We ran hybrid DFT (HSE06) on In3ClF2 (P2_1/m, No. 11) and found that its HSE06 density-of-states hole mass mdh is 0.48 m₀, its valence-band Nv*K* at the HSE06 level is 1.1, its smallest eigenvalue of the HSE06 hole effective mass tensor is 0.33 m₀, its HSE06 hole effective mass along the heaviest direction is 0.72 m₀, its minimum vertical separation between the two highest valence bands near the VBM (HSE06) is 1.32 eV and its assured hole complexity factor calculated with the HSE06 hybrid functional is 1.1.